DFT results

three-pulse thermal ALD process for Al$_{3}$Ti with TiBr$_{4}$ first, Al(CH$_{3}$)$_{2}$Cl second and H$_{2}$ third on Al-terminated Al$_{3}$Ti(110), doses: 10 Pa for 2 s then 100 Pa for 10 s then 100 Pa for 10 s, with 5 s purges by a mean-field microkinetic model on r2SCAN+rVV10//rev-vdW-DF2 (worse than guessing on published processes) (remark: this model missed its lab check; saturation is unsure, as dense layers rebuild the surface; etching, with solid C favoured; that may be false, as this functional puts deposition too far uphill; the amount may depend on the film's assumed reach; the co-reactant alone keeps depositing its own metal) => net Al growth per cycle (300 °C) -8.6 atoms/nm², net Ti growth per cycle (300 °C) -2.9 atoms/nm²
thermal ALD of NiAl on Al/Ni-terminated NiAl(110) from Ni(CH2CHCH2)2, then Al(N(CH3)2)3, then H2, doses: 10 Pa for 2 s then 100 Pa for 10 s then 100 Pa for 10 s, with 5 s purges by a mean-field microkinetic model on optB88-vdW//rev-vdW-DF2 (worse than guessing on published processes) (remark: this model missed its lab check; growth from the precursor alone may be false; the model has no sink for the precursor's carbon, so any that stays limits growth; growth, off the film's composition; the amount may depend on the film's assumed reach; the co-reactant alone keeps depositing its own metal; the cycles swing, perhaps falsely, and their mean is taken) => net Al growth per cycle (400 °C) 26 atoms/nm², net Ni growth per cycle (400 °C) 3.8 atoms/nm²
TiAl growth by thermal ALD from alternating pulses of Ti(CH$_{3}$)Cl$_{3}$ (first) and Al(C$_{2}$H$_{5}$)$_{3}$ (second) on a γ-TiAl(110) substrate with Al termination, doses: 10 Pa for 2 s then 100 Pa for 10 s, with 5 s purges by a mean-field microkinetic model on r2SCAN+rVV10//rev-vdW-DF2 (worse than guessing on published processes) (remark: this model missed its lab check; growth from the precursor alone may be false; the model has no sink for the precursor's carbon, so any that stays limits growth; saturation is unsure, as dense layers rebuild the surface; the slab's lower magnetic state isn't used; growth, off the film's composition, with solid C favoured; the co-reactant alone keeps depositing its own metal; the precursor alone deposits more if its residues can form a compound) => net Al growth per cycle (400 °C) 1.2 atoms/nm², net Ti growth per cycle (400 °C) 0.35 atoms/nm²
thermal ALD of RuAl on Al-terminated RuAl(100) from Ru(chd)(CO)3, then Al(CH3)3, then H2, doses: 10 Pa for 2 s then 100 Pa for 10 s then 100 Pa for 10 s, with 5 s purges, chd: 1,3-cyclohexadiene by a mean-field microkinetic model on r2SCAN+rVV10//rev-vdW-DF2 (worse than guessing on published processes) (remark: this model missed its lab check; growth from the precursor alone may be false; the model has no sink for the precursor's carbon, so any that stays limits growth; no growth of RuAl, with solid C favoured; that may be false, as this functional puts deposition too far uphill) => net Al growth per cycle (100 °C) 0.00 atoms/nm², net Ru growth per cycle (100 °C) 0.00 atoms/nm², net Al growth per cycle (200 °C) 0.00 atoms/nm², net Ru growth per cycle (200 °C) 0.00 atoms/nm²
thermal ALD of CoAl on Al/Co-terminated CoAl(110) from Co(iPr-amd)2, then Al(C2H5)3, doses: 10 Pa for 2 s then 100 Pa for 10 s, with 5 s purges, iPr-amd: N,N'-diisopropylacetamidinate by a mean-field microkinetic model on rev-vdW-DF2 (worse than guessing on published processes) (remark: this model missed its lab check; the precursor already loosens a ligand as it lands; the model has no sink for the precursor's carbon, so any that stays limits growth; no growth of CoAl, with solid AlN favoured; that may be false, as this functional puts deposition too far uphill; not yet steady) => net Al growth per cycle (200 °C) 0.046 atoms/nm², net Co growth per cycle (200 °C) 0.00 atoms/nm²
ABC-type thermal RhAl ALD on Al/Rh-terminated RhAl(110) (A: Rh(acac)3, B: Al(CH$_{3}$)$_{2}$Cl, C: H$_{2}$), doses: 10 Pa for 2 s then 100 Pa for 10 s then 100 Pa for 10 s, with 5 s purges, acac: acetylacetonate by a mean-field microkinetic model on r2SCAN+rVV10//rev-vdW-DF2 (worse than guessing on published processes) (remark: this model missed its lab check; the model has no sink for the precursor's carbon, so any that stays limits growth; no growth of RhAl, with solid Al2O3 favoured; that may be false, as this functional puts deposition too far uphill; not yet steady) => net Al growth per cycle (100 °C) 0.00 atoms/nm², net Rh growth per cycle (100 °C) 0.00 atoms/nm², net Al growth per cycle (300 °C) 0.015 atoms/nm², net Rh growth per cycle (300 °C) 0.00 atoms/nm², net Al growth per cycle (400 °C) 0.17 atoms/nm², net Rh growth per cycle (400 °C) 0.047 atoms/nm²
thermal ABC-type ALD of IrAl (A = IrF$_{6}$, B = AlI$_{3}$, C = H$_{2}$) on Al/Ir-terminated IrAl(110), doses: 10 Pa for 2 s then 100 Pa for 10 s then 100 Pa for 10 s, with 5 s purges by a mean-field microkinetic model on optB88-vdW//rev-vdW-DF2 (worse than guessing on published processes) (remark: this model missed its lab check; saturation is unsure, as dense layers rebuild the surface; self-limited growth, off the film's composition; the amount may depend on the film's assumed reach; the outcome rests on a by-product's vapour pressure, which is very unsure) => net Al growth per cycle (300 °C) 0.34 atoms/nm², net Ir growth per cycle (300 °C) 0.49 atoms/nm²
thermal ALD of CuAl2 on Al-terminated θ-CuAl2(001) from [Cu(iPr-amd)]2, then Al(CH3CH(CH2)CH3)3, doses: 10 Pa for 2 s then 100 Pa for 10 s, with 5 s purges, iPr-amd: N,N'-diisopropylacetamidinate by a mean-field microkinetic model on rev-vdW-DF2 (worse than guessing on published processes) (remark: this model missed its lab check; the precursor already loosens a ligand as it lands; the model has no sink for the precursor's carbon, so any that stays limits growth; saturation is unsure, as dense layers rebuild the surface; the cycles deposit an excess of the co-reactant's metal, off the film's composition, with solid AlN favoured; the co-reactant alone keeps depositing its own metal) => net Al growth per cycle (400 °C) 5500 atoms/nm², net Cu growth per cycle (400 °C) 0.27 atoms/nm²
three-pulse thermal ALD process for Al$_{3}$Ta with TaF$_{5}$ first, AlI$_{3}$ second and H$_{2}$ third on Al-terminated Al$_{3}$Ta(110), doses: 10 Pa for 2 s then 100 Pa for 10 s then 100 Pa for 10 s, with 5 s purges by a mean-field microkinetic model on RPBE//rev-vdW-DF2 (worse than guessing on published processes) (remark: this model missed its lab check; self-limited growth, off the film's composition) => net Al growth per cycle (300 °C) 0.00 atoms/nm², net Ta growth per cycle (300 °C) 0.60 atoms/nm², net Al growth per cycle (400 °C) 0.00 atoms/nm², net Ta growth per cycle (400 °C) 0.56 atoms/nm²
thermal ALD of Al3Sc on Al/Sc-terminated Al3Sc(111) from Sc(N(CH3)2)3, then Al(CH3)2Cl, then H2, doses: 10 Pa for 2 s then 100 Pa for 10 s then 100 Pa for 10 s, with 5 s purges by a mean-field microkinetic model on optB88-vdW//rev-vdW-DF2 (worse than guessing on published processes) (remark: this model missed its lab check; growth from the precursor alone may be false; the model has no sink for the precursor's carbon, so any that stays limits growth; saturation is unsure, as dense layers rebuild the surface; no growth of Al3Sc, with solid C favoured; that may be false, as this functional puts deposition too far uphill; the co-reactant alone keeps depositing its own metal; not yet steady) => net Al growth per cycle (300 °C) 0.0057 atoms/nm², net Sc growth per cycle (300 °C) 0.00 atoms/nm²